Computed values

Within r2SCAN, ordered ZnTe0.125Se0.875 (space group F-43m) is found to have a G of 29 GPa and an elastic modulus of 76 GPa.

Within r2SCAN, SrZnO2 (space group Pnma) is found to have a G of 55 GPa and an elastic modulus of 139 GPa.

Within r2SCAN, PbHfO4 (space group Pnc2) is found to have a G of 63 GPa and an elastic modulus of 166 GPa.

Within r2SCAN, ordered Mg0.5Zn0.5Be3O4 (space group I-4m2) is found to have a G of 111 GPa and an elastic modulus of 280 GPa.

Ta2Si (space group P6222) was studied in r2SCAN, where its G equals 131 GPa and its elastic modulus equals 329 GPa.

Within r2SCAN, Ta2V4O9 (space group P-3c1) is found to have a G of 68 GPa and an elastic modulus of 182 GPa.

Within r2SCAN, Y2BiInTa2O12 (space group P2/c) is found to have a G of 59 GPa and an elastic modulus of 153 GPa.

Ni2BeZn (space group P4/mmm) was studied in r2SCAN, where its G equals 93 GPa and its elastic modulus equals 239 GPa.

Sc6Hg2N (space group Fm-3m) was studied in PBEsol, where its G equals 59 GPa and its elastic modulus equals 146 GPa.

Within r2SCAN, ZrH3 (zirconium trihydride) (space group Pm-3n) is found to have a G of 71 GPa and an elastic modulus of 183 GPa.

Within r2SCAN, Mn5FeCo2Ni4 (space group P4/mmm) is found to have a G of 81 GPa and an elastic modulus of 208 GPa.

TeO3 (space group Cmcm) was studied in r2SCAN+rVV10, where its G equals 105 GPa and its elastic modulus equals 245 GPa.

WC-type hafnium(III) nitride was studied in r2SCAN, where its G equals 158 GPa and its elastic modulus equals 392 GPa. In the lab, HfN (cubic, Fm-3m) shows a shear modulus of 202 GPa. In the lab, HfN (fcc, Fm-3m) shows a Young's modulus of 530 GPa.

orthorhombic calcium hafnium oxide (space group Pnma) was studied in r2SCAN, where its G equals 101 GPa and its elastic modulus equals 253 GPa.

ZrNb2AlC2 (space group P63/mmc) was studied in r2SCAN, where its G equals 136 GPa and its elastic modulus equals 330 GPa.

Within r2SCAN, L12 LuAl3 is found to have a G of 76 GPa and an elastic modulus of 177 GPa.

Within r2SCAN, TaMoNiB2 (space group Imm2) is found to have a G of 206 GPa and an elastic modulus of 504 GPa.

Within r2SCAN, Zr5Te4 (space group I4/m) is found to have a G of 35 GPa and an elastic modulus of 90 GPa.

Within r2SCAN, HoPtAl (space group P-62m) is found to have a G of 41 GPa and an elastic modulus of 111 GPa.

Ba2BN2F (space group R-3m) was studied in PBEsol, where its G equals 10 GPa and its elastic modulus equals 29 GPa.

Within r2SCAN, BeZn2P2 (space group I-42d) is found to have a G of 43 GPa and an elastic modulus of 111 GPa.

zeta-Fe2N-type tungsten hemicarbide was studied in r2SCAN, where its G equals 176 GPa and its elastic modulus equals 453 GPa. When W2C (close-packed hexagonal, P63/mmc) is measured, the Young's modulus is 421 GPa.

Within PBEsol, LiHf2Rh (space group Fm-3m) is found to have a G of 43 GPa and an elastic modulus of 117 GPa.

TiTa4VW4 (space group R-3m) was studied in r2SCAN, where its G equals 58 GPa and its elastic modulus equals 160 GPa.

D023 zirconium trialuminide (space group I4/mmm) was studied in r2SCAN, where its G equals 91 GPa and its elastic modulus equals 214 GPa. Experiment gives ZrAl3 (I4/mmm) a Young's modulus of 196 GPa (tetragonal).

WNiP (space group P-62m) was studied in r2SCAN, where its G equals 93 GPa and its elastic modulus equals 250 GPa.

BiGaGe7O18 (space group P-1) was studied in r2SCAN, where its G equals 127 GPa and its elastic modulus equals 321 GPa.

NbV2W7 (space group P2/m) was studied in r2SCAN, where its G equals 113 GPa and its elastic modulus equals 300 GPa.

Within r2SCAN, Ca4Bi2O9 (space group P63/m) is found to have a G of 34 GPa and an elastic modulus of 90 GPa.

Within r2SCAN, Ta5B6 (space group Cmmm) is found to have a G of 225 GPa and an elastic modulus of 541 GPa.

Within r2SCAN, ZrB3 (space group R-3m) is found to have a G of 144 GPa and an elastic modulus of 346 GPa.

ordered Hf0.5Ti0.5FeSb (space group P-4m2) was studied in r2SCAN, where its G equals 69 GPa and its elastic modulus equals 172 GPa.